First-principles data

ZnAl [P4/nmm], (102) surface plane by PET-MAD -> MLIP molecular adsorption energy of H2O (MLIP-relaxed structures) -0.36 eV